crystal, space group, theory, remark, result
B3 Ba2 Li1 N6 Sr2, Fmmm, HSE, -, harmonic average of the effective mass of holes over crystal directions 0.744 m_e
Li1 Na2 Rh3 S6, R-3, SOGGA, -, harmonic average of the effective mass of holes over crystal directions 1.272 m_e; shear modulus (VRH average) 37.79 GPa; E_Hill 97.19 GPa; maximum zone-centre phonon frequency ω_max of the modelled cell 357.4 cm-1; mixing enthalpy with respect to P-3m1 LiRhS2 and P-3m1 NaRhS2 14.87 meV/atom; ν_VRH 0.286
Mg2Nb2O7, C2/m, vdW-DF-C09, -, harmonic average of the effective mass of holes over crystal directions 1.566 m_e
Ag1 B1 S2, C2/c, PBEsol+D3(BJ), -, harmonic average of the effective mass of holes over crystal directions 0.741 m_e
Bi3 Li12 O16 Ta1, R3m, GGA-PBEsol, doubtful, harmonic average of the effective mass of holes over crystal directions 2.533 m_e
Mg1 Pb1 S2, C2/m, GGA-PBEsol, -, "harmonic average of the effective mass of holes over crystal directions 0.619 m_e; shear modulus (VRH average) 35.32 GPa; E_Hill 89.78 GPa; ν_VRH 0.271; speed of sound (longitudinal, polycrystalline) 4.447 km s⁻¹"
rocksaline MgMoN2, -, r²SCAN, -, harmonic average of the effective mass of holes over crystal directions 0.418 m_e
Cd1 I6 Sn2, C2/m, r²SCAN+D3(BJ), -, harmonic average of the effective mass of holes over crystal directions 0.733 m_e